Computed values

formula, case, method, remark, "core-level O 1s binding energy (from the vacuum level of the adsorbate-free surface, calibrated to one measured line) [eV]", core-level O 1s binding-energy shift (relative to the substrate's own line) [eV], initial-state part of the O 1s shift (relative to the substrate's own line) [eV], final-state (screening) part of the O 1s shift (relative to the substrate's own line) [eV]
α-cristobalite SiO2(101) with 4.9 single silanols per nm², "O atom (in CH4AlO; bonded to H and Al; accepting an H bond from O) of the adsorbed product of the step O-AlMe2* + H2O → O-AlMe(OH)* + CH4 (earlier: AlMe3 monomer binds at O-H and loses Me as CH4), coverage 0.61 per nm²", r2SCAN ΔSCF on r2SCAN+rVV10 geometries, "its lab check passed, but had no case like this; the product may have lower forms", 537.72, -0.25, -0.81, 0.56